{"compound": "Sc2O3 (amorphous)", "system": "one Kr atom, most stable site in a single supercell, center 1.01 Å from the nearest unperturbed host atom, shortest guest–host distance d(Kr–Sc) = 2.71 Å", "method": "rev-vdW-DF2 on r²SCAN+rVV10 geometries", "remark": "not checked against measurements; a learned potential made the glass; bonds of the glass change", "E(host + dissolved gas) − E(host) − E(free gas) [eV]": 3.00}
{"compound": "Ta", "space_group": "P42/mnm, #136", "system": "bound vacancy–carbon pair, minimum-energy site among the crystallographically distinct Ta positions", "method": "r²SCAN", "remark": "not checked against measurements; includes the vacancy's move to another kind of site", "base-10 logarithm of the number of vacancies per host atom needed to bind half of the carbon atoms at 100 °C": -4.9, "base-10 logarithm of the number of vacancies per host atom needed to bind half of the carbon atoms at 400 °C": -2.9, "base-10 logarithm of the number of vacancies per host atom needed to bind half of the carbon atoms at 800 °C": -1.9}
{"compound": "m-HfO2", "system": "(C_O–La_Hf) defect complex, O site in a shell of 4 Hf, mean radius 2.20 Å, charge states -1 and -2 with net moments of 0 μB and 1 μB respectively, the -1 state being metastable", "method": "HSE", "remark": "a lower electronic state was found; the host also self-traps holes; such barriers missed their lab check, and real ones can be far lower", "ΔEb for hole capture, q = -2 (classical, from potential energy curves along the configuration coordinate) [eV]": 1.10, "ΔEb for h⁺ capture (Marcus), initial charge state -2 [eV]": 0.96}
{"compound": "(2×1)-reconstructed Si0.5Ge0.5(100) with each dimer atom capped by a single Cl", "system": "surface Si atom (bonded to 2 Si and Ge, and to O of the adsorbate; 3.4 Å below the adsorbate-free surface's top heavy atom) beside adsorbed atomic O, surface coverage 0.82 nm⁻²", "method": "HSE06 ΔSCF on r²SCAN+rVV10 geometries", "remark": "one random arrangement of the alloy; a bond of the surface opens", "BE(Si 2p3/2) relative to E_vac of the surface prior to adsorption (single-line experimental calibration) [eV]": 106.16, "Si 2p3/2 binding energy shift relative to the substrate peak [eV]": 0.72}
{"compound": "hydroxylated bixbyite Y2O3(111), with 3.1 bridging OH per nm², after adsorbing 0.5 HCl per nm²", "system": "1.94 nm² cell", "method": "r²SCAN+rVV10", "Q_Bader (mean, before modification) of surface O that ends up bonded to 1 added H [e]": -1.46, "mean net atomic charge (Bader) after modification, surface O with 1 added H neighbours [e]": -1.36, "average initial length of the O–Y back bonds left unbroken by the modification, for surface O atoms that bond to 1 added H [Å]": 2.211, "mean O–Y back-bond length after modification, intact back bonds of surface O bonded to 1 added H [Å]": 2.444}
{"compound": "AlSb", "space_group": "F-43m", "system": "Hf on Al's site, charge +1", "method": "GGA-PBEsol", "on-site IFC of Hf (isotropic) [eV/Å²]": 10.9}
{"compound": "tetragonal (P4mm) PbZr0.5Ti0.5O3(001) sandwiched between short-circuited Ni(001) electrodes", "system": "16 cation planes thick, ending in (Zr,Ti)O2 below and PbO above, ordered alloy, fcc Ni strained to fit the film, single domain, polarized toward the top interface, planes counted from the interface that the polarization points away from", "method": "r²SCAN+rVV10", "remark": "not checked against measurements", "avg. cation Bader charge, cation plane no. 1 [e]": 2.37, "avg. cation Bader charge, cation plane no. 2 [e]": 1.41, "avg. cation Bader charge, cation plane no. 3 [e]": 2.46, "avg. cation Bader charge, cation plane no. 4 [e]": 1.40, "avg. cation Bader charge, cation plane no. 5 [e]": 2.46, "avg. cation Bader charge, cation plane no. 6 [e]": 1.40}
{"compound": "otherwise clean InP(111)A-2×2", "system": "reaction C2H5* → H* + C2H4(g) (β-hydride elimination; the group's β H atom goes to a surface P atom that is bonded to its site) at two bonded surface atoms (In-C2H5 and bare P), 1.80 nm² cell", "method": "RPBE//r²SCAN+rVV10", "remark": "not checked against measurements", "Ea [eV]": 1.37, "activation energy of the reverse reaction starting from the adsorbed products [eV]": 0.51}
{"compound": "(110) face of Si with one Si–H bond per top-layer atom", "system": "ordered monolayer of the alkene C14H28 (Si-H* + R-CH=CH2 → Si-CH2CH2R*, R = dodecyl), 4.79 molecules/nm², 2 per cell", "method": "r²SCAN+rVV10 on rev-vdW-DF2 geometries", "remark": "not checked against measurements", "monolayer formation energy per molecule from the uncoated substrate and the vapor (negative values favorable) [eV]": -2.36}
{"compound": "gas-phase ligand exchange Hf(N(CH3)2)3Cp + AlH3 → HfH(N(CH3)2)3 + AlH2Cp", "method": "r²SCAN-D4//ωB97X-D3(BJ)", "remark": "not checked against measurements", "TS enthalpy at 298 K relative to separated reactants (singlet pathway, step 1 of 2) [kJ mol⁻¹]": -27.7}
{"compound": "rhombohedral LaAlO3", "system": "V_Al center, spin magnetic moments of 3 and 2 μB in charge states +2 and +1, respectively", "method": "HSE", "remark": "the same atoms are lower as another defect; the spin is unsure", "charge-state transition level (2+/1+) referenced to the VBM [eV]": 0.61, "charge-state transition level (2+/1+) under the CBM [eV]": 4.86}
{"compound": "amorphous 1:4:1 indium-gallium-zinc oxide", "system": "O atom (bonded to 2 Ga and 1 Zn; 3.22 Å from the defect) at interstitial H (charge +1; as a hydroxyl; nearest metals Zn at 2.4 Å, Ga at 2.5 Å, Ga at 2.5 Å, In at 2.7 Å and In at 2.8 Å)", "method": "LAK on r²SCAN geometries", "remark": "such values missed their lab check; a learned potential made the glass", "¹⁷O quadrupole coupling constant (C_Q) [MHz]": 5.13}